Computed values

At the HSE06 level, a (100)-oriented BaAu2 surface (#141) (slab thickness = 8.9 Å) shows a workfunction of 3.01 eV. At the r2SCAN level, a (10-10) film of Nb2Co3Sn (~9 Å thick, indexed on the ordered crystal's axes) shows a workfunction of 4.23 eV. At the optB88-vdW level, a (11-20)-oriented YHfN2 surface (#166) (slab thickness = 4.9 Å) shows a workfunction of 3.12 eV. According to N12, a (110)-oriented full-Heusler TiNi2Sn surface (slab thickness = 4.3 Å) has a workfunction of 4.08 eV. At the PBEsol level, the (110) surface of Ni2GaSi (P4/mmm) (5.9 Å film) shows a workfunction of 4.86 eV. According to PBEsol, the (100) surface of Ti6RhNi5 (C2/m) (19.1 Å film) has a workfunction of 4.02 eV. According to SOGGA, a (11-20) film of RbTeF6 (about 8 Å thick (on the ordered crystal's own axes)) has a workfunction of 6.84 eV. According to r2SCAN, a (001)-oriented HfTiN surface (#12) (slab thickness = 4.8 Å) has a workfunction of 3.94 eV. At the r2SCAN level, the (100) surface of HfZrTa2Si2 (I4mm) (5.7 Å film) shows a workfunction of 3.95 eV. According to HSE06, a (110)-oriented Ta5WRu4 surface (#123) (slab thickness = 9.0 Å) has a workfunction of 4.69 eV. At the HSEsol level, a (100)-oriented AuCu2Zn surface (#119) (slab thickness = 7.5 Å) shows a workfunction of 4.50 eV. According to LDA, the (001) surface of Ir2NiO6 (P42/mnm) (9.2 Å film) (remark: doubtful) has a workfunction of 5.29 eV. At the r²SCAN+rVV10 level, the (001) surface of Ti2Ni3 (Cmcm) (4.3 Å film) shows a workfunction of 4.32 eV. At the r²SCAN+SOC level, the (11-20) surface of BaPdAs (P-6m2) (6.5 Å film) shows a workfunction of 3.04 eV. According to SG4, a (100)-oriented RhPt2B surface (#59) (slab thickness = 6.9 Å) has a workfunction of 4.84 eV. According to BLYP, the (11-20) surface of Cu2AsCl (P3m1) (6.6 Å film) has a workfunction of 4.94 eV. At the HISS level, a (10-10) film of Nb4V2C3 (approximately 9 Å in thickness, {11-20}-oriented with respect to the parent hexagonal axes) shows a workfunction of 3.26 eV. According to PBEsol, a (010)-oriented AgCoF4 surface (#65) (slab thickness = 7.2 Å) (remark: not the ground state) has a workfunction of 6.98 eV. At the r²SCAN+D3(BJ) level, a sheet of PtV2Te6 (C2/m) (1 layer) shows a workfunction of 5.07 eV. According to mBEEF, a (001)-oriented Ti2Ga surface (#63) (slab thickness = 9.1 Å) has a workfunction of 4.32 eV. At the HSE06 level, a (110)-oriented CaYPt2 surface (#123) (slab thickness = 7.3 Å) shows a workfunction of 3.31 eV. At the BEEF-vdW level, a sheet of VSn2Se6 (#12) (2 layers thick) shows a workfunction of 5.87 eV. At the HSE06 level, a (11-20)-oriented PtCoGe surface (#156) (slab thickness = 6.1 Å) (remark: doubtful) shows a workfunction of 4.79 eV. According to PBEsol+SOC, a (101)-oriented MnAl surface (#123) (slab thickness = 6.4 Å) has a workfunction of 4.68 eV.